Calculated properties

formula; system; method; remark; result
gas-phase abstraction from GeH4 by CF3 to form GeH3 and CHF3; -; CCSD(T)//ωB97X-D3(BJ); "the same calculation in ωB97M-V missed its lab check on activation energies; its basis overbinds saddles with such heavy atoms, so the barrier is probably too low"; enthalpy of the doublet transition state relative to the separated reactants at 298 K 15.3 kJ/mol
reaction of TaBr4Cl with HCl to form TaBr3Cl2 and HBr in the gas phase; -; ωB97M-V//ωB97X-D3(BJ); this method missed its lab check on activation energies; ΔH‡ (298 K, singlet path, vs. separated reactants) 16.5 kJ/mol
vapor-phase conversion of IrCl(CO)3 and SiH2I2 into IrI(CO)3 and SiH2ClI by exchange of ligands; -; r²SCAN-D4//ωB97X-D3(BJ); not checked against measurements; ΔH‡ (298 K, singlet path, vs. separated reactants) 43.9 kJ/mol
protonolysis reaction In(CH3)3 + (CH3)3CNH2 → In((CH3)3CNH)(CH3)2 + CH4 in the gas phase; -; r²SCAN-D4//ωB97X-D3(BJ); the same calculation in ωB97M-V missed its lab check on activation energies; ΔH‡ (298 K, singlet path, vs. separated reactants) 45.8 kJ/mol
the gas-phase abstraction Si(CH3)3(N(CH3)2) + CF3 → Si(CH3)3(N(CH2)(CH3)) + CHF3; -; r²SCAN-D4//ωB97X-D3(BJ); the same calculation in ωB97M-V missed its lab check on activation energies; enthalpy of the doublet transition state relative to the separated reactants at 298 K -11.5 kJ/mol
reaction of SiBr4 with SiHCl3 to form SiBr3SiCl3 and HBr in the gas phase; -; PW6B95-D3(BJ)//ωB97X-D3(BJ); not checked against measurements; ΔH‡ (298 K, singlet path, vs. separated reactants) 260.7 kJ/mol
the gas-phase protolysis MoOCl3 + N2H4 → MoO(NH2NH)Cl2 + HCl; -; ωB97M-V//ωB97X-D3(BJ); this method missed its lab check on activation energies; enthalpy of the doublet transition state relative to the separated reactants at 298 K -29.7 kJ/mol
the gas-phase ligand exchange TaH(CH3O)4 + SiH4 → TaH2(CH3O)3 + SiH3OCH3; -; PBE0-D3(BJ)//ωB97X-D3(BJ); "not checked against measurements; the saddle lies below the separated products"; ΔH‡ (298 K, singlet path, vs. separated reactants) 31.0 kJ/mol
reaction of SiCl4 with (CH3)2NNH2 to form SiCl3NHN(CH3)2 and HCl in the gas phase; -; PW6B95-D3(BJ)//ωB97X-D3(BJ); the same calculation in ωB97M-V missed its lab check on activation energies; ΔH‡ (298 K, singlet path, vs. separated reactants) 68.9 kJ/mol
the gas-phase abstraction Ir(acac)(cod) + CH3 → Ir(CH3C(O)CHC(CH2)O)(cod) + CH4; acac: acetylacetonate, cod: 1,5-cyclooctadiene; ωB97M-V//ωB97X-D3(BJ); this method missed its lab check on activation energies; enthalpy of the doublet transition state relative to the separated reactants at 298 K 39.6 kJ/mol
the gas-phase protolysis Ni(EtCp)2 + N2H4 → Ni(NH2NH)(EtCp) + EtCpH; EtCpH: 1-ethylcyclopentadiene; PW6B95-D3(BJ)//ωB97X-D3(BJ); the same calculation in ωB97M-V missed its lab check on activation energies; Δ‡H at 298 K (triplet PES, referenced to separated reactants) 129.2 kJ/mol
reaction of RuOF4 with HI to form RuOF3I and HF in the gas phase; -; ωB97M-V//ωB97X-D3(BJ); "this method missed its lab check on activation energies; part of the path wasn't followed, so the barrier may be higher"; ΔH‡ (298 K, singlet path, vs. separated reactants) 48.4 kJ/mol
the gas-phase protolysis Sn(CH3)3I + HI → Sn(CH3)2I2 + CH4; -; PW6B95-D3(BJ)//ωB97X-D3(BJ); the same calculation in ωB97M-V missed its lab check on activation energies; ΔH‡ (298 K, singlet path, vs. separated reactants) 75.7 kJ/mol
ligand exchange between Nb(CH3)3Cl2 and SiH3N(CH3)2 to give Nb(N(CH3)2)(CH3)3Cl and SiH3Cl in the gas phase; -; ωB97M-V//ωB97X-D3(BJ); not checked against measurements; ΔH‡ (298 K, singlet path, vs. separated reactants) 54.9 kJ/mol
reaction of SiH(CH3)3 with PH3 to form CH3Si(CH3)2PH2 and H2 in the gas phase; -; PW6B95-D3(BJ)//ωB97X-D3(BJ); the same calculation in ωB97M-V missed its lab check on activation energies; ΔH‡ (298 K, singlet path, vs. separated reactants) 242.8 kJ/mol
the gas-phase abstraction Sc(Me-amd)3 + H → Sc(CH3NC(CH2)NCH3)(Me-amd)2 + H2; Me-amd: N,N'-dimethylacetamidinate; PW6B95-D3(BJ)//ωB97X-D3(BJ); the same calculation in ωB97M-V missed its lab check on activation energies; enthalpy of the doublet transition state relative to the separated reactants at 298 K 20.8 kJ/mol